First-principles data

lone Co adatom at an A-type step edge on the Co(0001) surface | RPBE | distance to the nearest Co atom (at the step's foot): 2.33 Å | Bader charge (at the step's foot): 0.03 e | magnitude of its Hirshfeld spin moment (at the step's foot): 2.02 μB